compound	symmetry	system	theory	lowest zone-centre optic mode frequency (negative when imaginary) [cm^-1]
cubic NbKO3	-	(001) plane strained biaxially by +1%	MACE-MPA-0 (machine-learned potential)	-264.4
RuSi2	Fm-3m	constrained to the CoSi2 lattice	GGA-PBE	374.4